RbLiGeF6(11-20) surface (P312, #149), 5.2 Å thick; HSE; γ_surf: 0.3 J m⁻²
InAlSbAs(11-20) surface (P3m1, #156), 17.3 Å thick; LDA (remark: doubtful: it includes the strain energy of another functional's geometry); γ_surf: 0.6 J m⁻²
Cs4RbCuSb2 (R-3m); r2SCAN+SOC; harmonic mean of the directional hole effective masses: 1.089 mₑ
Ba2CuP2O8, film, in (001) orientation,, t ≈ 13 Å, outermost O atoms replaced with Se; HISS; E_vac − E_CBM: 6.3 eV
VH4O2Cl2 (C2/m); LC-ωPBE (remark: not the ground state); calculated largest gap near E_F: 9.521 eV; calculated energy gap between occupied and unoccupied states: 9.521 eV; highest spin moment of any atom: 2.430 μ_B
rock-salt zinc monoxide, N on the O site (NO), N doping level: 25%; PBEsol+U (remark: doubtful: the cells may be in different spin or electronic states, so their differences needn't come from the stated change); calculated largest gap near E_F: 0.716 eV; vs experimental value: undoped ZnO (P63mc): band gap 3.3 eV (298 K)
YRhBi2 (C2/m), Ag substituting for Rh, 1 in 8; r²SCAN (remark: doubtful: the cells may differ in a second way, such as a distortion that only some of them made, so their differences needn't come from the stated change); substitutional energy: 0.7 eV
Zr3Te (P4/mmm, #123); HISS; average DOS within approximately ±0.2 eV of the Fermi level: 0.609 states/eV per atom; average Fermi velocity: 4.674 10⁵ m/s